According to PBE+D3(BJ), a neutral missing Se atom (Va_{Se}) in VWS3Se in P3m1, trigonal (24-atom cell) has a density of states N(E) averaged over approximately EF ± 0.4 eV of 0.372 states/eV per atom, a spin polarisation of the electronic states near the Fermi level of -25.99 %, a total spin moment ms of the cell of 3.037 μB and a maximum local spin moment of 0.638 μB.
According to MS2, a Hf substitutional on Ti (HfTi) (site 2 of 2) in NiCoTi2Si2 in Pmn21, orthorhombic (25% Hf) has a density of states N(E) averaged over approximately EF ± 0.4 eV of 0.602 states/eV per atom.